TiNbSe$_2$Te$_2$ (C2/m) by rev-vdW-DF2 → volume 24.6 Å³ per atom
Sc3HfN4 (Cmmm), -3% uniaxial strain along [001] by LAK → density of states within about 0.2 eV of the Fermi level 0.134 states/eV per atom
NiWSe$_4$ (P2/c), +0.75% [100] uniaxial strain by PBEsol → volume 18.5 Å³ per atom
NaTiHfTe4 (Cm) by HSE06 → calculated band gap 0.00 eV
Co$_3$Pt$_2$Si$_5$ (P4/mmm) by PBEsol → density of states within about 0.2 eV of the Fermi level 0.697 states/eV per atom
oxygen (O) (C2/m) by rev-vdW-DF2 (remark: doubtful) → hole mass (harmonic mean over directions) 2.160 m_e
Ti$_3$CoPt$_2$Si$_3$ (P3m1) by PBEsol → volume 16.0 Å³ per atom
Cs$_2$KInH$_4$ (Cm) by r2SCAN → formation energy -0.23 eV per atom
NbSn$_4$ (I$\bar{4}$2m) by PET-OMat-S (machine-learned potential) → volume 26.0 Å³ per atom
Fe$_5$Pt$_4$Mn (P4/mmm) by PBEsol → magnetic moment 1.84 μB per atom
LaRuGe$_2$ (P2$_1$/m) by MACE-MPA-0 (machine-learned potential) (remark: without LO-TO splitting) → highest zone-center phonon 255 cm⁻¹
Sc$_2$H$_2$FBr$_3$ (P3m1), +4.5% [11$\bar{2}$0]/[0001] shear strain by evGW@r²SCAN → calculated smallest direct gap 5.932 eV
SnS2 (R-3m), at 2 GPa by r²SCAN+D3(BJ) → calculated band gap 1.51 eV; vs experimental value: SnS2 (CdI2 type, P-3m1) at ambient pressure: band gap 2.22 eV (single crystal, 300 K, indirect, allowed transitions, optical absorption)
NbIrGa5 (P4/mmm) by PBEsol+DMFT → calculated band gap 0.00 eV
TaRu$_3$ (Pmm2) by revTPSS → density of states within about 0.2 eV of the Fermi level 0.958 states/eV per atom, mean Fermi velocity 3.726 10⁵ m/s
Nb$_8$Mn (I4/mmm) by PBEsol → bulk modulus 191 GPa
Cr$_4$RhPt (F$\bar{4}$3m) by HSE06 → calculated band gap 0.00 eV
WPo$_3$Se$_8$ (R$\bar{3}$m) by r²SCAN+rVV10 → formation energy -0.11 eV per atom
double perovskite tricalcium tungstate, -1.2% [100] uniaxial strain by HSE06 → calculated smallest direct gap 4.888 eV, median energy of the optical transitions 9.682 eV
ZrVSi$_2$O$_7$ (C2), FM spin arrangement by mBEEF → calculated band gap 1.50 eV
ScNiBi$_2$ (P4/nmm), at a pressure of 1.5 GPa by mBEEF → calculated band gap 0.00 eV
infinite-layer SrCuO$_2$ (P4/mmm), at a pressure of 2 GPa by r2SCAN → change in volume -1.621 %
Cd$_5$ZnSSe$_5$ (P3m1), (0001) biaxial strain, ε = -1% by r2SCAN → electron effective mass 0.11 electron masses
TiMnTe$_4$ (C2/m), (100) biaxial strain, ε = +0.8% by PBEsol+DMFT → largest lasting moment of a d shell in the paramagnet 3.428 μB, largest instantaneous moment of a d shell 3.607 μB
cobalt thiogallate (CoGa$_2$S$_4$) (I$\bar{4}$), FM configuration by HSE06 → calculated band gap 2.69 eV
SrAlB$_2$O$_6$ (R$\bar{3}$) by RPA@r²SCAN (remark: doubtful: it includes the strain energy of another functional's geometry) → formation energy -2.78 eV per atom
Au$_7$Al (Fm$\bar{3}$m) by PBEsol → density of states within about 0.2 eV of the Fermi level 0.301 states/eV per atom
Sr$_6$TeS$_4$Se (C2/m), at a pressure of 2 GPa by SCAN → calculated smallest direct gap 2.777 eV
Pd$_2$AuAgSn$_4$ (P$\bar{3}$m1), +1.5% [0001] uniaxial strain by r2SCAN → volume 21.5 Å³ per atom
YNaGe$_2$S$_4$ (P2/m) by LDA → electron effective mass 0.57 electron masses
Fe$_2$Ru$_9$Au (P4/mmm) by r2SCAN (remark: doubtful) → density 12.32 g/cm³, mean distance to the nearest neighbour 2.638 Å, lattice constant a 3.803 Å, lattice constant c 11.36 Å, mean distance from the Au site to its 12 nearest neighbours 2.738 Å
NaNbWO$_6$ (P$\bar{4}$2$_1$m), (001) biaxial strain, ε = -1% by HSE06 → calculated smallest direct gap 3.933 eV, energy relative to the unstrained cell 2.461 meV/atom, mean in-plane stress, positive in tension -2.918 GPa